## amorphous Ge<sub>35</sub>Sb<sub>25</sub>Te<sub>40</sub> (at.%)
r2SCAN+rVV10 results
remark: a learned potential made the glass
density: 5.690 g/cm3
tensile modulus: 31.744 GPa
mean coordination: 3.047
average bond length: 2.730 angstrom
E<sub>form</sub>: 0.076 eV atom⁻¹

## amorphous HfO<sub>2</sub>–Al<sub>2</sub>O<sub>3</sub> (75 mol% HfO<sub>2</sub>, 25 mol% Al<sub>2</sub>O<sub>3</sub>)
r2SCAN+rVV10 results
remark: a learned potential made the glass
density: 7.51 g/cm3

## amorphous SiO<sub>2</sub>–BaO (90 mol% SiO<sub>2</sub>, 10 mol% BaO)
r2SCAN+rVV10 results
remark: a learned potential made the glass
optical dielectric constant: 2.32
relative permittivity ε<sub>r</sub> (static): 5.20

## amorphous Al<sub>2</sub>O<sub>3</sub>–TiO<sub>2</sub>–ZrO<sub>2</sub> (41.8 mol% Al<sub>2</sub>O<sub>3</sub>, 41.1 mol% TiO<sub>2</sub>, 17 mol% ZrO<sub>2</sub>)
r2SCAN+rVV10 results
remark: a learned potential made the glass
density: 3.77 g/cm3

## amorphous SnO<sub>2</sub>–Al<sub>2</sub>O<sub>3</sub> (88.9 mol% SnO<sub>2</sub>, 11.1 mol% Al<sub>2</sub>O<sub>3</sub>)
r2SCAN+rVV10 results
remark: a learned potential made the glass
optical dielectric constant: 4.04
relative permittivity ε<sub>r</sub> (static): 14.6

## amorphous SiO<sub>2</sub>–SrO–ZrO<sub>2</sub>–Al<sub>2</sub>O<sub>3</sub> (58.8 mol% SiO<sub>2</sub>, 22.7 mol% SrO, 15.5 mol% ZrO<sub>2</sub>, 3.1 mol% Al<sub>2</sub>O<sub>3</sub>)
r2SCAN+rVV10 results
remark: a learned potential made the glass
mean Born effective charge of aluminum: 2.71 e
mean Born effective charge of oxygen: -1.83 e
mean Born effective charge of silicon: 3.23 e
mean Born effective charge of strontium: 2.47 e
mean Born effective charge of zirconium: 4.49 e

## amorphous Al<sub>40</sub>O<sub>60</sub>, B dopant on an Al site (BAl), mean of the sampled sites, E<sub>F</sub> = E<sub>v</sub>, relative to fcc Al and α-rhombohedral B
DFT (r2SCAN) results
remark: the same calculation in HSE06 failed its lab check; a learned potential made the glass
E<sub>f</sub> (q = +1): 2.30 eV
E<sub>f</sub> (q = 0): 2.26 eV
E<sub>f</sub> (q = -1): 7.25 eV

## amorphous La61Al39 oxynitride with 5% N
r2SCAN+rVV10 results
remark: a learned potential made the glass
minimum thermal conductivity at room temperature (Cahill-Pohl model): 0.83 W/m·K
high-temperature minimum thermal conductivity (Cahill model): 0.91 W/m·K
longitudinal sound velocity: 4.95 km/s
transverse sound velocity: 2.52 km/s

## amorphous Al<sub>0.61</sub>Si<sub>0.21</sub>La<sub>0.18</sub>O<sub>0.8</sub>N<sub>0.54</sub>
r2SCAN+rVV10 results
remark: a learned potential made the glass
optical dielectric constant: 3.67
relative permittivity ε<sub>r</sub> (static): 12.0

## amorphous Zr<sub>0.91</sub>Al<sub>0.09</sub>O<sub>1.35</sub>N<sub>0.4</sub>
DFT (r2SCAN) results
remark: a learned potential made the glass
DC dielectric constant: 25.116

## amorphous Mo<sub>57</sub>W<sub>43</sub> (at.%)
DFT (r2SCAN) results
remark: a learned potential made the glass; some cells are partly ordered; not converged
Seebeck coefficient α (T = 300 K): 0.0 μV K⁻¹

## amorphous Ga<sub>7</sub>Ge<sub>35</sub>Se<sub>58</sub> (at.%)
r2SCAN with HSE06's shift results
remark: a learned potential made the glass
n at 1550 nm: 2.853

## amorphous Ge22Se48Te30
r2SCAN with HSE06's shift results
remark: a learned potential made the glass
n at 1550 nm: 3.095

## amorphous As40S35Te25
r2SCAN+rVV10 results
remark: a learned potential made the glass
density: 4.17 g/cm3

## amorphous Cr50Al25C25
DFT (r2SCAN) results
remark: a learned potential made the glass
density: 5.39 g/cm3

## amorphous Si90O10 at 2.385 g/cm³
r2SCAN+rVV10 results
remark: a learned potential made the glass; this method failed its lab check; its conductivities tend to be low
600 K thermal conductivity by the Allen-Feldman (AF) method: 0.791 W/m·K

## amorphous HfO<sub>2</sub>–Nb<sub>2</sub>O<sub>5</sub>–ZrO<sub>2</sub>–Ta<sub>2</sub>O<sub>5</sub> (55 mol% HfO<sub>2</sub>, 18.7 mol% Nb<sub>2</sub>O<sub>5</sub>, 20 mol% ZrO<sub>2</sub>, 6.2 mol% Ta<sub>2</sub>O<sub>5</sub>)
r2SCAN+rVV10 results
remark: a learned potential made the glass
density: 7.090 g/cm3
tensile modulus: 123.063 GPa
⟨CN_cation⟩: 6.208
average bond length: 2.061 angstrom
E<sub>form</sub>: -3.362 eV atom⁻¹

## amorphous SnO<sub>2</sub>–Al<sub>2</sub>O<sub>3</sub> (83.7 mol% SnO<sub>2</sub>, 16.3 mol% Al<sub>2</sub>O<sub>3</sub>)
r2SCAN+rVV10 results
remark: a learned potential made the glass
density: 5.87 g/cm3

## amorphous SiO<sub>2</sub>–Y<sub>2</sub>O<sub>3</sub> (94.2 mol% SiO<sub>2</sub>, 5.8 mol% Y<sub>2</sub>O<sub>3</sub>)
r2SCAN+rVV10 results
remark: a learned potential made the glass; the cells have voids
mean Born effective charge of oxygen: -1.68 e
mean Born effective charge of silicon: 3.22 e
mean Born effective charge of yttrium: 3.44 e

## amorphous ZnO–Ga<sub>2</sub>O<sub>3</sub>–SiO<sub>2</sub> (70.8 mol% ZnO, 12.4 mol% Ga<sub>2</sub>O<sub>3</sub>, 16.9 mol% SiO<sub>2</sub>)
r2SCAN+rVV10 results
remark: a learned potential made the glass
minimum thermal conductivity at room temperature (Cahill-Pohl model): 0.98 W/m·K
high-temperature minimum thermal conductivity (Cahill model): 1.1 W/m·K
longitudinal sound velocity: 5.29 km/s
transverse sound velocity: 2.64 km/s

## amorphous Ag<sub>18</sub>Ge<sub>27</sub>Te<sub>30</sub>Se<sub>25</sub> (at.%)
r2SCAN+rVV10 results
remark: a learned potential made the glass; this method failed its lab check; its conductivities tend to be low
600 K thermal conductivity by the Allen-Feldman (AF) method: 0.172 W/m·K

## amorphous Si<sub>32</sub>As<sub>24</sub>Se<sub>44</sub> (at.%)
DFT (r2SCAN) results
remark: a learned potential made the glass
DC dielectric constant: 7.882

## amorphous Si55Sr24Na21 oxide
r2SCAN+rVV10 results
remark: a learned potential made the glass; this method failed its lab check; its conductivities tend to be low
k<sub>AF</sub> (T = 300 K): 0.624 W/m·K
thermal diffusivity α at room temperature: 0.321 mm²/s

## amorphous As<sub>27</sub>Te<sub>18</sub>Se<sub>47</sub>S<sub>8</sub> (at.%)
r2SCAN with HSE06's shift results
remark: a learned potential made the glass
n at 1550 nm: 3.119